DFT results

Crystal & Case & Method & Remark & Result \\
\hline
gaseous Al(N(CH3)2)F2 & - & PBE0-D3(BJ) & - & Al-N bond length (central atom to ligand) 1.748 Å; Al-F bond length (central atom to ligand) 1.642 Å; IAO partial charge of the central Al atom 1.59 e; Bader charge on the central Al 2.52 e \\
gas-phase reaction Al(CH3CH(CH3)O)(CH3)2 + Si(NH2)4 → Al(NHSi(NH2)3)(CH3CH(CH3)O)(CH3) + CH4 & second reactant: a molecular model of an amino group; surface modeled: silicon nitride & ωB97X-D3(BJ) & the new group bends back onto the metal, which a surface may not allow & Al–N internuclear separation for the new bond in the first-listed product 1.85 Å; Mayer's bond order for the new aluminum-nitrogen bond in the first-listed product 0.87; Al Hirshfeld charge (first product) 0.51 e \\
the transition state of the gas-phase ligand exchange Cu(iPr-amd) + AlH(CH3)2 → CuH + Al(iPr-amd)(CH3)2 & singlet path, step 2 of 2; iPr-amd: N,N'-diisopropylacetamidinate & ωB97X-D3(BJ) & - & Al–N distance (bond formed in the reaction) 1.91 Å; MBO(Al–N) for the bond formed during the reaction 0.94 \\
the second transition state in the aqueous cleavage of the Al-N bond of Al(OH)2(H2O)-NHAl(OH)2(H2O) (a cluster model of AlN) by two HF & 3 further explicit waters, etchant at 1 mol/L, its parts already together, a path on which the metal first binds the new group; at this point: Al-F forms & B3LYP-D4/C-PCM & - & d(Al–N) for the bond to the leaving group 1.925 Å; imaginary frequency magnitude 135 1/cm; length of the partially formed Al-F bond 2.688 Å; angle θ between the incipient bond and the bond to the leaving group (LG) 163 ° \\
gaseous Al(NH2)⁺ & doublet, cation of: amidoaluminium & ωB97X-D3(BJ) & - & interatomic distance d(Al-N) 1.723 Å \\
Al(CH$_{3}$)$_{2}$Cl + HN(CH$_{3}$)$_{2}$ → Al(N(CH$_{3}$)$_{2}$)(CH$_{3}$)$_{2}$ + HCl (protonolysis, gas phase) & - & ωB97X-D3(BJ) & - & Al–N internuclear separation for the new bond in the first-listed product 1.78 Å; Mayer's bond order for the new aluminum-nitrogen bond in the first-listed product 1.14; Al Hirshfeld charge (first product) 0.57 e; H–Cl internuclear separation for the new bond in the second-listed product 1.28 Å; Mayer bond order of the new H-Cl bond in the second product 0.99 \\
second intermediate in the aqueous cleavage of the Al-N bond of Al(OH)2(H2O)-NHAl(OH)2(H2O) (a cluster model of AlN) by H2O2 (keeping its O-O bond) & 3 further explicit waters, etchant at 1 mol/L, a path on which the metal first binds the new group; at this point: with the bond whole and a new group other than water on the metal & B3LYP-D4/C-PCM & - & d(Al–N) for the bond to the leaving group 1.929 Å \\
gaseous Al(NMe2)(OH)2 & - & PBE0-D3(BJ) & - & Al-N bond length (central atom to ligand) 1.763 Å; Al-O bond length (central atom to ligand) 1.693 Å; IAO partial charge of the central Al atom 1.42 e; Bader charge of the central Al atom 2.49 e \\